Calculated properties

The (110) surface of zinc-blende AlP (space group F-43m) (17.4 Å film) was studied in PBE+D3(BJ), where its electron affinity χ equals 4.48 eV.